Calculated properties

Task: estimate the r²SCAN result for La2AgSi3 (P-6m2).
Answer: phonon-limited in-plane resistivity ρab at 300 K 41.24 uOhm cm, c-axis electron-phonon resistivity at 300 K 313.2 uOhm cm and average distance an electron travels between collisions at 300 K 3.331 nm

Q: What does TASK give for RaP2O6 (P-31m)?
A: The theoretical minimum direct energy gap is 7.375 eV.

Task: estimate the LDA result for Pb7Ge9 (P3m1, No. 156) (remark: doubtful: it includes the strain energy of another functional's geometry).
Answer: formation energy per atom 0.29 eV/atom

Task: estimate the HSE06 result for CaPr2S3 (P-3m1, No. 164) (at the lattice parameters of CaLu2S3).
Answer: density of electronic states g(E) within roughly 0.2 eV on either side of the Fermi level 0.273 states/eV per atom, spin polarization near the Fermi level 11.19 % and maximum local spin moment 1.953 μ_B